| Formula | Symmetry | Case | Method | Remark | Result |
|---|---|---|---|---|---|
| Co3Pt2Ni3 | P-4m2 | +1% isotropic strain within the (001) plane | CHGNet 0.3.0 (machine-learned potential) | - | energy relative to the unstrained cell 0.798 meV/atom; mean in-plane stress, positive in tension 1.041 GPa |
| Sr3MgPtO6 | R-3c | uniaxial strain ε = -1.6% along [1-100] | PET-OMat-S (machine-learned potential) | - | energy relative to the unstrained cell 1.683 meV/atom; uniaxial stress, positive in tension -2.444 GPa |
| LaLuAl2O6 | Imm2 | -1.5% isotropic strain within the (100) plane | MACE-MPA-0 (machine-learned potential) | - | energy relative to the unstrained cell 6.377 meV/atom; mean in-plane stress, positive in tension -6.514 GPa |
| InGaN2 | P3m1 | +1% biaxial strain in the (10-10) plane | DFT-PBEsol | - | energy relative to the unstrained cell 2.279 meV/atom; mean in-plane stress, positive in tension 2.865 GPa |
| Zn2InAlO5 | P63/mmc | -1% isotropic strain within the (0001) plane | DFT (LDA) | - | energy relative to the unstrained cell 2.353 meV/atom; mean in-plane stress, positive in tension -3.147 GPa |
| hcp Ag | - | -1.2% isotropic strain within the (10-10) plane | EAM (force field) | - | energy relative to the unstrained cell 2.517 meV/atom; mean in-plane stress, positive in tension -1.997 GPa |
| Pb2ZrSnO6 | P4mm | -1% isotropic strain within the (110) plane | PET-MAD-S 1.6 (machine-learned potential) | - | energy relative to the unstrained cell 2.412 meV/atom; mean in-plane stress, positive in tension -2.785 GPa |
| matlockite-type SrFBr | - | uniaxial strain ε = -3% along [110] | CHGNet 0.3.0+D3(BJ) (machine-learned potential) | - | energy relative to the unstrained cell 2.845 meV/atom; uniaxial stress, positive in tension -1.568 GPa |
| Al8C4S3O | R3m | +0.5% isotropic strain within the (0001) plane | DFT-PBEsol | - | energy relative to the unstrained cell 0.606 meV/atom; mean in-plane stress, positive in tension 1.472 GPa |
| Ba2FeVO6 | Pmm2 | -3% isotropic strain within the (100) plane | DFT-PBEsol | doubtful | energy relative to the unstrained cell 10.29 meV/atom |
| KCu2VSe4 | Ama2 | -1% biaxial strain in the (100) plane | MACE-MPA-0 (machine-learned potential) | - | energy relative to the unstrained cell 0.721 meV/atom; mean in-plane stress, positive in tension -0.452 GPa |
| W2MoS4Se2 | - | free-standing 2D crystal, both in-plane lattice constants changed by +1% | Stillinger-Weber (force field) | - | energy relative to the unstrained cell 2.600 meV/atom; mean in-plane stress, positive in tension 1.389 N/m |
| Cs2Pt3S2Se2 | Fmm2 | -2% biaxial strain in the (001) plane | PET-OMAD-S+D3(BJ) (machine-learned potential) | - | energy relative to the unstrained cell 4.851 meV/atom; mean in-plane stress, positive in tension -1.560 GPa |
| CoZnSiO4 | Imma | -2% isotropic strain within the (100) plane | rigid-ion Morse (force field) | - | energy relative to the unstrained cell 8.924 meV/atom; mean in-plane stress, positive in tension -7.356 GPa |
| wurtzite Si0.5Ge0.5 | - | uniaxial strain ε = -1.2% along [0001] | GFN1-xTB (tight binding) | - | energy relative to the unstrained cell 1.426 meV/atom; uniaxial stress, positive in tension -1.645 GPa |
| Ru4IrCu3Al6 | Amm2 | +0.5% isotropic strain within the (001) plane | PET-MAD-S 1.6 (machine-learned potential) | - | energy relative to the unstrained cell 0.704 meV/atom; mean in-plane stress, positive in tension 1.748 GPa |
| H3TeCCl3 | P21/c | uniaxial strain ε = +1% along [010] | PET-MAD-S 1.6+D3(BJ) (machine-learned potential) | - | energy relative to the unstrained cell 0.057 meV/atom; uniaxial stress, positive in tension 0.075 GPa |
| YAlO3 | Imma | uniaxial strain ε = +1.5% along [001] | SevenNet-0 (machine-learned potential) | - | energy relative to the unstrained cell 2.206 meV/atom; uniaxial stress, positive in tension 4.523 GPa |
| wurtzite GaP | P63mc | uniaxial strain ε = -1.6% along [0001] | BLYP+D3 | - | energy relative to the unstrained cell 3.125 meV/atom; uniaxial stress, positive in tension -2.932 GPa |
| In2Ga3AlSb6 | Cm | sheared by +1.2% between the [010] and [100] axes | SevenNet-l3i5 (machine-learned potential) | - | energy relative to the unstrained cell 0.233 meV/atom; shear stress 0.196 GPa |
| ordered InAs0.5P0.5 | P-4m2 | +2% strain along the [001] axis, no transverse cell relaxation | GFN1-xTB (tight binding) | - | energy relative to the unstrained cell 2.572 meV/atom; uniaxial stress, positive in tension 1.502 GPa |
| PdAg2Cu3Sn2 | Pm | -2.4% uniaxial strain along [100], other dimensions held | PET-MAD-S 1.6 (machine-learned potential) | - | energy relative to the unstrained cell 4.087 meV/atom; uniaxial stress, positive in tension -3.565 GPa |
| PdNi6AgIn4 | Pmm2 | +0.75% biaxial strain in the (001) plane | PET-OMAD-S (machine-learned potential) | - | energy relative to the unstrained cell 1.047 meV/atom; mean in-plane stress, positive in tension 1.371 GPa |
| CuAlTe2 | P3m1 | -1% biaxial strain in the (0001) plane | DFT-PBE | - | energy relative to the unstrained cell 1.454 meV/atom; mean in-plane stress, positive in tension -0.914 GPa |
| wurtzite MgO | P63mc | -1.5% biaxial strain in the (11-20) plane | DFT-PBEsol | - | energy relative to the unstrained cell 2.332 meV/atom; mean in-plane stress, positive in tension -1.856 GPa |
| TiMoCo6 | P-6m2 | ε_biax = +2.4% in the (0001) plane, all other strains zero | MACE-MPA-0 (machine-learned potential) | - | energy relative to the unstrained cell 19.21 meV/atom; mean in-plane stress, positive in tension 10.52 GPa |
| Fe4Co | Fmmm | -1% uniaxial strain along [010] | MACE-MPA-0 (machine-learned potential) | - | energy relative to the unstrained cell 1.015 meV/atom; uniaxial stress, positive in tension -2.760 GPa |
| In3GaO6 | R3 | +0.75% biaxial strain in the (0001) plane | PET-OMat-S (machine-learned potential) | - | energy relative to the unstrained cell 1.358 meV/atom; mean in-plane stress, positive in tension 2.283 GPa |
| ordered Hf0.25Zr0.75O2 | I-42m | uniaxial strain ε = +1% along [110] | DFT-PBEsol | - | energy relative to the unstrained cell 0.737 meV/atom; uniaxial stress, positive in tension 2.311 GPa |
| HfZrGe2O8 | Pmmm | +2% biaxial strain in the (001) plane, other dimensions held | PET-OMAD-S+D3(BJ) (machine-learned potential) | - | energy relative to the unstrained cell 15.42 meV/atom; mean in-plane stress, positive in tension 10.70 GPa |
| Fe5Co3 | Im-3m | +1.5% biaxial strain in the (111) plane | EAM (force field) | - | energy relative to the unstrained cell 6.137 meV/atom; mean in-plane stress, positive in tension 5.586 GPa |
| ordered HgS0.5Te0.5 | P-4m2 | ε_biax = +1% in the (001) plane, all other strains zero | DFT-PBEsol | - | energy relative to the unstrained cell 1.930 meV/atom; mean in-plane stress, positive in tension 1.008 GPa |